Computed values

Compound  Space group  Case  Method  Remark  Result
gaseous AlH2(OiPr)  -  name: dihydrido(isopropoxo)aluminium  G0W0@ωB97X-D3(BJ)//ωB97X-D3(BJ)  not checked against measurements  binding energy of the occupied level numbered 14 from the HOMO, degenerate sets counted once 24.6 eV; binding energy of the occupied level numbered 15 from the HOMO, degenerate sets counted once 30.4 eV
an O vacancy near the interface of Al2O3 on In0.5Ga0.5As(110)  -  2.5 Å into the amorphous Al2O3 from interface 2, the lower (110) face of In0.5Ga0.5As against Al2O3, at a site bonded to 3 Al  HSE06  one site in one model; one charge is only metastable; not converged with the cell's size; this method missed its lab check; includes rebonding  vertical trap level above EV of In0.5Ga0.5As, charge state +1 → 0 1.31 eV; E(q = 0, geometry of q = +1) − E(q = 0, relaxed geometry) 1.97 eV; configuration-coordinate difference ΔQ between the +1 and 0 charge states 7.5 amu^½ Å
aqueous equilibrium [Ni(C10H12N2O8)(H2O)]²⁻ ⇌ [Ni(C10H12N2O8)(OH)]³⁻ + H⁺  -  ligand, in any protonation state: ethylenediaminetetraacetate  r2SCAN-D4/SMD//B3LYP-D4 with no outer waters and a literature proton hydration energy  the same calculation in ωB97M-V/SMD missed its lab check; the method's mean absolute error on like measurements is 4.0 log units; a species may have a lower form  pK_a at 25 °C 19.5
free-standing (001) slab of polar orthorhombic (Pca21) Hf0.5Zr0.5O2 with 6 cation layers  -  polar axis c, Hf and Zr in alternate planes, with 1 HF taken up on each face per 26 Å² cell, faces named by its polarization as cut  r2SCAN+rVV10  not checked against measurements; the film left that phase as it relaxed, and what it became depends on the search  mean M–(μ_2-F) bond distance on the face with negative bound charge 2.12 Å; Bader charge averaged over F atoms bound to 2 cations on the face with negative polarization charge -0.76 e; mean M–(μ_3-O) bond distance on the face with negative bound charge 2.10 Å; Bader charge averaged over O atoms bound to 3 cations on the face with negative polarization charge -1.32 e
heavily Te-doped Si3Ge (P-4m2) with 1.56% substitution on the Ge sublattice (1.9×10²⁰ cm⁻³)  -  ordered alloy, periodic array of neutral dopants, at the undoped r2SCAN lattice, no spin-orbit coupling  r²SCAN  not checked against measurements; its carriers are neither clearly free nor bound  ΔEV on doping (host-core aligned) -0.017 eV; remaining spectral weight at the top of the valence band 98 %; projection of the VBM state onto Te 0.4 %
exchange reaction SiH2Br2(g) + AlH3(g) → SiH3Br(g) + AlH2Br(g)  -  -  transition-state theory with Eckart tunneling on PW6B95-D3(BJ)//ωB97X-D3(BJ)  not checked against measurements; overstated, as the saddle lies below the reactants  log₁₀[k∞(100 °C)/(cm³ molec⁻¹ s⁻¹)] -12.3; log₁₀[k∞(200 °C)/(cm³ molec⁻¹ s⁻¹)] -12.5; log₁₀[k∞(300 °C)/(cm³ molec⁻¹ s⁻¹)] -12.6; log₁₀[k∞(400 °C)/(cm³ molec⁻¹ s⁻¹)] -12.7
alpha-Al2O3  -  H interstitial adjacent to a Zn substitutional on Al, net spin 1 μB at charge +1 and 0 μB at charge 0  HISS  this method missed its lab check  (0/+) thermodynamic transition level above the valence band edge 1.05 eV; (0/+) thermodynamic transition level below the conduction band edge 8.39 eV
amorphous 1:1:4 indium-gallium-zinc oxide  -  O atom (bonded to 1 Ga and 3 Zn; 2.54 Å from the defect) at interstitial H (charge -1; as H on metal; nearest metals Zn at 1.6 Å, Zn at 1.8 Å, Zn at 2.7 Å, Zn at 3.0 Å and Ga at 3.1 Å)  r²SCAN  not checked against measurements; a learned potential made the glass; usually not the lowest form at this charge; without the cell's charged background, about 0.2 eV higher per unit of positive charge; with the core hole its sign may differ  initial-state chemical shift of the O 1s binding energy from its mean in the defect-free film -0.13 eV; change in the atom's initial-state O 1s binding energy on introducing the defect -0.04 eV
C  Fd-3m  S migration by the vacancy mechanism, path: the lowest for long-range travel, on C's site, paired with a vacancy of C, charge 0  HSE06  -  migration barrier Em 8.25 eV
hydroxylated (-111) surface of monoclinic HfO2 with 2.3 terminal and 2.3 bridging OH groups per nm²  -  N atom (in C4H12N2Sb; bonded to 2 C and Sb, and to Hf of the surface; one of 2 alike) of the adsorbed product of the step O-H* + Sb(NMe2)3 → O-Sb(NMe2)2* + HNMe2, coverage 0.76 per nm²  r2SCAN ΔSCF on r2SCAN+rVV10 geometries  its lab check passed, but had no case like this; the product may have lower forms; less sure, as electrons probably drifted into a level that the hole pulls down  BE(N 1s) relative to E_vac of the surface prior to adsorption (single-line experimental calibration) 403.85 eV
a-InZnO (In:Zn = 2:1)  -  O atom (bonded to 2 In and 1 Zn; 3.87 Å from the defect) at an O vacancy (charge +2; the missing O was bonded to 3 In and 1 Zn; nearest metals In at 2.0 Å, Zn at 2.4 Å, In at 2.5 Å, In at 2.6 Å and Zn at 3.2 Å)  r²SCAN  such values missed their lab check; a learned potential made the glass  ¹⁷O quadrupole coupling C_Q (eQV_zz/h) 4.92 MHz; ηQ 0.18
diamond (Fd-3m) with Bi on 1.56% of the C sites (2.8×10²¹ cm⁻³)  -  periodic array of neutral dopants, at the undoped r2SCAN lattice, no spin-orbit coupling  HSE06 on r2SCAN geometries  not checked against measurements  EF − EC (undoped host with the same number of electrons in jellium) 0.442 eV
GaSb  F-43m, cubic  Si on Ga's site at the Sb core of the 90° Shockley partial, Burgers vector 1/6⟨112⟩, line along ⟨110⟩, glide plane (111), core structure: glide set, with the double-period reconstruction, one defect per 17.3 Å of line  r²SCAN  not checked against measurements; includes the potential of a charged line, which depends on the cell  charge transition level ε(-1/-3) at the dislocation core, relative to the bulk VBM 0.13 eV
Sn solute at the bcc Mo Σ13 (431)[-111] STGB  -  substituting for Mo, 0.99 solute atoms per nm²  LAK + Landauer transport  the same calculation in r2SCAN missed its lab check on pure metals' clean boundaries; may not be converged  increase in resistance-area product over the clean boundary 0.016 fΩ m²; ASR (area-specific resistance) 0.878 fΩ m²; mean electron reflectance 50.0 %; specific Landauer conductance (per unit area) 0.5698 ×10¹⁵ S/m²
3C-SiC  F-43m  vacancy of C next to interstitial H, 3C polytype, charge +3, nearly C3v symmetry  RPBE at r2SCAN's lattice  the H fills the vacancy  length of the shortest H–Si bond at the defect center 1.835 Å
Si₂Ge≡Si• centre near the HfO2/SiO2/Si0.5Ge0.5(001) interface, Si0.5Ge0.5 pseudomorphically strained to Si  -  0.6 Å into the Si0.5Ge0.5 from interface 4, the lower (001) face of Si0.5Ge0.5 against SiO2, total charge +1, reaction: Si-H + H in a bond of the channel → bare Si + H2  r²SCAN  one path at one site in one model; a lower spin state wasn't relaxed; the same calculation in HSE06 missed its lab check  activation barrier in the forward direction 0.72 eV; reverse activation energy 0.52 eV; energy of the final state relative to the initial state 0.21 eV
reaction 1/2 [RhCl(CO)2]2(g) + 1/2 H2(g) → Rh(s) + 2 CO(g) + HCl(g)  -  -  r2SCAN+rVV10//rev-vdW-DF2  this method missed its lab check, putting depositions too far uphill  ΔG at 200 °C with each gas at 1 bar 0.35 eV; ΔG at 300 °C with each gas at 1 bar 0.07 eV; ΔG at 400 °C with each gas at 1 bar -0.21 eV
MgO  Fm-3m  Zr on Mg's site, net spin 0 μB at charge +2 and 1 μB at charge +1  HISS  -  configuration-coordinate difference ΔQ between the q = +2 and q = +1 equilibrium geometries 1.11 amu^½ Å; max. atomic displacement, +2/+1 0.11 Å
tetragonal SrTiO3  I4/mcm  Mn on Ti's site, net spin 4 μB at charge -1 and 5 μB at charge -2  HSE06  depends on the cell's size; may include a distortion of the host itself; such values missed their lab check  structural relaxation energy of the q = -1 state from the atomic positions of the q = -2 state 1.33 eV; Huang-Rhys parameter for charge state -1, from the relaxed geometry of charge state -2 33; 1D effective phonon energy ħΩ, charge -1, -1/-2 CCD 35 meV; 1D effective phonon energy ħΩ, charge -2, -1/-2 CCD 35 meV; full width at half maximum of the emission band at 0 K for hole capture at charge -2 0.58 eV
hydrogenated amorphous silicon carbide (SiC:H) with 42% H (modelled as Si40C44H60)  -  reaction Si-C + CH3OH → Si-OCH3 + H-C of one molecule with one Si-C bond, at one 1.88 Å bond picked as typical, with the attacked Si bonded to 3 C and 1 Si, and the leaving C to 2 H and 2 Si at angles of 101°, 113° and 116° to the bond, with the molecule beside it, before it reacts  r2SCAN+rVV10  the glass is a bond-switching model  Si–C distance (attacked atom to leaving atom) 1.88 Å; distance of the molecule's oxygen atom from the attacked silicon atom 5.40 Å; separation between the incoming molecule's O and the transferred H 0.97 Å; distance of the transferred hydrogen atom from the leaving carbon atom 5.65 Å
gas-phase dissociative electron attachment e⁻ + Ta(NEt)F3 → TaF3 + NEt⁻  -  -  CCSD(T)//ωB97X-D3(BJ)  not checked against measurements; spin-contaminated  thermodynamic energy threshold E_thr at 0 K 5.65 eV
β-Ga2O3  C2/m  Ca on Ga's site next to F on O's site, charge +1, spin 1/2, on the O site with 3 Ga at a mean 1.91 Å and the Ga site with 6 O at a mean 2.00 Å, about C1 symmetry, nucleus: O with 2 Ga at 1.90 to 2.07 Å and 1 Ca at 2.31 Å, with the most spin  r2SCAN on HSE06 geometries  -  ¹⁷O NQCC -11.1 MHz; atomic spin population (Voronoi partitioning) 0.703 electrons
H scission step BH2OC(CH3)(CHC(CH3)(O))* → BHOC(CH3)(CHC(CH3)(O))* + H* on the (100) facet of Ir  -  -  harmonic transition-state theory on rev-vdW-DF2  this method missed its lab check on barriers; no saddle was found on the path  log10 of the reverse reaction rate per site in s⁻¹ at unit coverages and 300 °C 8.0; base-10 logarithm of the reactive sticking coefficient at 300 °C 0.0
interstitial O in amorphous InGaZnO4 (cooled at 270 K/ps)  -  at a site where it rests at charge 0 as a peroxide ion, with O bonded to Zn at 1.94 Å, Zn at 1.98 Å, and O bonded to Zn at 1.93 Å, In at 2.15 Å, Fermi level at the conduction band minimum, against ½O2  HSE06 (relaxed in HSE06)  a learned potential made the glass; not checked against measurements, and a related check on crystals missed; one site in one model; includes a lasting rearrangement of the glass  defect formation energy E^f[X^q] for q = -2 -0.67 eV